crystal & symmetry & method & volumetric mass density [g/cc] & formation energy with respect to competing phases [meV/atom] & crystal binding energy relative to isolated atoms [eV atom⁻¹] & density of states at the Fermi level [per eV per atom] \\
\hline
orthorhombic Re$_{2}$ThSi$_{2}$ & No. 74 & r²SCAN & 12.24 & -16 & 6.68 & 0.39 \\